Calculated properties

[r2SCAN+rVV10] TlIn(BO3)2 (space group R-3): splitting between the lowest and next conduction bands at the conduction band minimum = 4.06 eV, smallest separation ΔE_min to the next band for near-edge hole states = 0.35 eV, effective hole mass mh* along the direction of smallest mass = 1.30 m_0, largest principal effective mass of holes = 3.08 m_0, magnitude of the exchange splitting of the valence band edge = 0.00 eV, VB1–VB2 splitting at the VBM = 0.66 eV
[r2SCAN+rVV10] K2AgNbS4 (space group Fddd): splitting between the lowest and next conduction bands at the conduction band minimum = 0.25 eV, smallest separation ΔE_min to the next band for near-edge hole states = 0.00 eV, effective hole mass mh* along the direction of smallest mass = 0.87 m_0, largest principal effective mass of holes = 3.31 m_0, magnitude of the exchange splitting of the valence band edge = 0.00 eV, VB1–VB2 splitting at the VBM = 0.21 eV